anatase TiO2 in I41/amd, (100) in-plane biaxial strain of +1.5% by GFN1-xTB (tight binding) (remark: doubtful) -> hole mass (harmonic mean over directions) 1.141 m_e [measured: unstrained TiO2 (anatase, I41/amd): hole mass = 0.8 m_e (298 K)]
ordered W0.75Mo0.25S0.5Se1.5 in P3m1, (0001) in-plane biaxial strain of -0.8% by PBE+D3(BJ) -> hole mass (harmonic mean over directions) 1.177 m_e, energy relative to the unstrained cell 2.010 meV/atom, mean in-plane stress, positive in tension -2.029 GPa
YGaN2 in R-3m by DFT (LDA) -> hole mass (harmonic mean over directions) 0.703 m_e
ScZnInO4 in R3m by mBJ -> hole mass (harmonic mean over directions) 2.132 m_e
In3AlGa2P6 in P31m by PBE+D4 -> hole mass (harmonic mean over directions) 0.238 m_e
AlAsO4 in P3221 by rSCAN (remark: doubtful) -> hole mass (harmonic mean over directions) 4.005 m_e
BiSBr, sheet, +0.75% biaxial strain in its plane by DFT-PBE (remark: doubtful) -> hole mass (harmonic mean over directions) 0.291 m_e
PdP2 in C2/c by DFT-r2SCAN -> hole mass (harmonic mean over directions) 0.891 m_e